Simulation summary

Crystal, Symmetry, Theory, G-modulus [GPa], Young's modulus [GPa]
monoclinic Ca₂Ni₃O₈ (calcium nickel oxide), C2/m, r²SCAN+U+rVV10, 60, 160
rhombohedral tristrontium aluminate (Sr₃Al₂O₆), R3̄c, r²SCAN, 48, 125
monoclinic Ca₃YPt₄ intermetallic, Pm, r²SCAN, 32, 83
Mg2IrCu3, R-3m, r²SCAN, 52, 139
triclinic strontium pyroniobate (Sr₂Nb₂O₇), P1̄, r²SCAN, 33, 87
tetragonal AgCuZnSnSe₄, I4̄, r²SCAN+rVV10, 20, 54
monoclinic LiBeN (lithium beryllium nitride), P2₁/c, r²SCAN, 71, 171
orthorhombic ruthenium monoarsenide (RuAs), Pnma, r²SCAN, 86, 223